DFT results

DFT (PBEsol) run on CoPdNi in P3m1, (11-20) surface, 5.2 Å film finished: density of states within about 0.2 eV of the Fermi level = 1.206 states/eV per atom, spin polarisation near the Fermi level = -76.09 %, largest spin moment on one atom = 1.997 μB
r2SCAN meta-GGA run on Mo in Im-3m finished: density of states within about 0.2 eV of the Fermi level = 0.562 states/eV per atom, mean Fermi velocity = 8.409 10⁵ m/s
DFT (PBEsol) run on (0 0 1) Au surface in I4/mmm, No. 139, 10.1-Å-thick slab (remark: doubtful) finished: density of states within about 0.2 eV of the Fermi level = 0.266 states/eV per atom
DFT (PBE) run on (1 0 0) Ta₆C₅Si surface in C2/m, No. 12, 14.6-Å-thick slab finished: density of states within about 0.2 eV of the Fermi level = 0.409 states/eV per atom
DFT (PBEsol) run on (1 1 0) half-Heusler MgPtSb surface, 9.0-Å-thick slab finished: density of states within about 0.2 eV of the Fermi level = 0.514 states/eV per atom
DFT (PBE) run on (0 1 0) Ta₂VC₃ surface in Immm, No. 71, 8.7-Å-thick slab finished: density of states within about 0.2 eV of the Fermi level = 0.354 states/eV per atom
DFT (PBE) run on TiNbB₂ in Pmn2₁, No. 31 finished: density of states within about 0.2 eV of the Fermi level = 0.387 states/eV per atom
PBE+D3(BJ) run on (0 0 1) CdSe surface in Fm3̄m, No. 225, 17.0-Å-thick slab (remark: doubtful) finished: density of states within about 0.2 eV of the Fermi level = 0.177 states/eV per atom